Simulation summary

compound & symmetry & case & theory & result \\
\hline
LiFeAs (lithium iron arsenide) & - & slab model of the (100) surface, slab thickness of about 8 Å & DFT (LDA) & workfunction 4.06 eV \\
VPtSi & F-43m & - & SCAN & net magnetic moment μ 0.33 μ_B/atom \\
Ti$_2$TaVO$_8$ & P1 & - & DFT-PBE & avg. distance from Ta to its 6 NNs 1.998 angstrom \\
ordered In$_{0.5}$Al$_{0.5}$P & P3m1 & - & DFT-PBEsol & cell parameter a 4.001 angstrom; unit cell dimension c 6.579 angstrom \\
ordered GeS$_{0.75}$Se$_{1.25}$(100) surface & C2 & 5.1-Å-thick slab & PBE0@PBE & electron affinity (EA) 3.80 eV \\
ordered Ga$_{0.5}$Al$_{0.5}$Sb & R3m & - & DFT-PBEsol & cell parameter a 4.344 angstrom; unit cell dimension c 21.27 angstrom; crystal density 4.877 g/cm³; average nearest-neighbor distance 2.655 angstrom; shortest nearest-neighbor distance 2.650 angstrom \\
rock-salt scandium monosulphide & - & - & DFT-PBEsol & density of states within about 0.2 eV of the Fermi energy 0.504 states/eV per atom; average electron speed at the Fermi level 7.543 10⁵ m/s \\
ordered HfSn$_{0.5}$Si$_{0.25}$Ge$_{0.25}$O$_4$ & P$\bar{4}$m2 & - & DFT-PBEsol & volume per atom 12.1 Å³/atom \\